First-principles data

## surface reaction CH3C(CH)CHC(CH)CH3* + O* ⟶ CH3C(C)CHC(CH)CH3* + OH* on the Ru(10-15) slab
rev-vdW-DF2 results
C–H distance in the transition state, breaking bond: 1.33 Å
H-O bond length in the transition state (forming bond): 1.35 Å
ν_imag of the transition state (magnitude, slab frozen): 1379 cm⁻¹
q_Bader(ads) at the TS: -1.52 e
change in forward activation energy on including zero-point energy: -0.19 eV

## surface reaction CH3C(O)CHCHCHCHCH* + O* ⟶ CH2C(O)CHCHCHCHCH* + OH* on the Mo(110) slab
rev-vdW-DF2 results
remark: the barrier may be too low, as DFT didn't follow the whole path
C–H distance in the transition state, breaking bond: 1.59 Å
H-O bond length in the transition state (forming bond): 1.11 Å
ν_imag of the transition state (magnitude, slab frozen): 605 cm⁻¹
q_Bader(ads) at the TS: -2.84 e
change in forward activation energy on including zero-point energy: -0.11 eV